Calculated properties

With transition-state theory on HSE06-D3(BJ)//r2SCAN+rVV10 with a ωB97M-V cluster correction, we obtain for the etch step (*Si)SiF3 + HF(g) + HF(g) → *SiH + HF(g) + SiF4(g) (HF breaking the last Si-Si back bond, with a second HF as the proton's relay; once the site has reacted with 2 HF) on H-terminated Si(110) (one H per surface Si atom) (1.25 nm² surface cell) (remark: r2SCAN+rVV10 missed its lab check on barriers) a log10 k (k in s⁻¹, reaction from the adsorbed state, 25 °C) of -18.8, a log10 k (k in s⁻¹, reaction from the adsorbed state, 250 °C) of -5.0 and a log10 k (k in s⁻¹, reaction from the adsorbed state, 600 °C) of 2.4.
With transition-state theory on RPBE//r2SCAN+rVV10, we obtain for the reaction O-SiCl3* + H2O → O-SiCl2(OH)* + HCl (co-reactant's ligand exchange; following O-H* + SiCl4 → O-SiCl3* + HCl; the grafted Si is bonded to one O of the surface) on hydroxylated α-cristobalite SiO$_2$(101) with 4.9 single silanols per nm² (1.63 nm² surface cell) (remark: r2SCAN+rVV10 missed its lab check on barriers; a higher saddle may lie on the way) a log10 of the surface reaction rate constant in s⁻¹, starting from the adsorbed state, at 300 °C of 1.9 and a log10 of the surface reaction rate constant in s⁻¹, starting from the adsorbed state, at 400 °C of 3.2.